| Crystal | Case | Functional | Remark | Core-level shift (CLS) of Si 2p from its mean binding energy at interior sites of the silicon layer [eV] |
|---|---|---|---|---|
| nitrided SiO2/Si(001) | Si atom (bonded to 1 O at 1.68 Å and 3 Si at 2.32 to 2.36 Å; 1.2 Å into the Si from the interface) in a stack | HSE06 ΔSCF | atoms' shifts narrowly missed their lab check; one small model of the interface; the frozen core made Si's shifts 12% too large in test molecules | 0.80 |